{"formula": "Sb2Te5", "sg": "#12", "xc": "MACE-MPA-0+D3(BJ) (machine-learned potential)", "remark": "doubtful: it relaxed to a cell whose proportions differ from the given one's by over 8%; without LO-TO splitting", "highest phonon wavenumber at q = 0 (without LO–TO splitting) [cm-1]": 152}
{"formula": "tantalum tungsten molybdenum arsenide (TaW2MoAs6)", "sg": "#8", "case": "neutral W_As center (next to 1 Mo and 3 W), 30-atom supercell, elemental reference states", "xc": "PBEsol", "formation energy [eV]": 3.18}
{"formula": "thallium cadmium antimonide (TlCdSb)", "sg": "#62", "case": "(010) surface plane, thickness t = 9.9 Å", "xc": "HSE06", "remark": "doubtful: it includes the strain energy of another functional's geometry", "surface energy γ [J/m^2]": 0.30}
{"formula": "Pt4Ni3PdGe4", "sg": "I-42m", "xc": "PBEsol", "near-Fermi-level density of states (DOS, window half-width ≈ 0.4 eV) [states/eV per atom]": 0.237, "E_mix (ref. PtNiGe and PtPdGe, both P4/nmm) [meV atom⁻¹]": 11.21}
{"formula": "Cs2N3Br", "sg": "#127", "xc": "HSEsol", "theoretical direct band gap [eV]": 5.042}
{"formula": "In2SeS (100)", "sg": "#10", "case": "thickness t = 18.5 Å", "xc": "PBEsol", "mean nearest-neighbour distance [angstrom]": 2.579, "vertical distance between the film's topmost and bottommost nuclei [angstrom]": 16.68, "smallest interatomic separation [angstrom]": 2.462}
{"formula": "Al3N2As", "sg": "#36", "xc": "HSE06", "theoretical VBM–CBM gap [eV]": 2.81}
{"formula": "thortveitite-type scandium pyrogermanate", "sg": "#12", "case": "Ag_Sc center, 12.5% Ag-doped", "xc": "HSE06", "theoretical max. energy gap near EF [eV]": 3.674, "theoretical HOMO-LUMO gap [eV]": 1.917}
{"formula": "V3Al", "sg": "Pm-3n", "case": "Ti substituting for Al, 1 in 8", "xc": "PBEsol", "near-Fermi-level density of states (DOS, window half-width ≈ 0.4 eV) [states/eV per atom]": 1.394, "largest atomic spin magnetic moment [Bohr magnetons]": 0.000}
{"formula": "ScTiIrCo", "sg": "F-43m", "xc": "PBEsol+DMFT", "largest lasting magnetic moment of any d shell in the paramagnetic regime [Bohr magnetons]": 0.622, "instantaneous d-shell moment (maximum over sites) [Bohr magnetons]": 1.592}
{"formula": "Zn12Sb5As3O24", "sg": "#1", "xc": "PBEsol", "hole effective mass (harmonic mean over directions) [m₀]": 3.001, "G_Hill [GPa]": 14.63, "Young's modulus (Voigt–Reuss–Hill average) [GPa]": 36.02, "frequency of the highest optical mode at Γ in the computed cell [cm-1]": 748.1, "E_mix (ref. Zn3As2O6 and Zn3Sb2O6, both P21/c) [meV atom⁻¹]": 1.906, "isotropic Poisson ratio (VRH)": 0.231}
{"formula": "Ta-Nb-Co-Cu compound TaNbCo2Cu2", "sg": "#8", "xc": "r2SCAN+rVV10", "near-Fermi-level density of states (DOS, window half-width ≈ 0.4 eV) [states/eV per atom]": 1.151}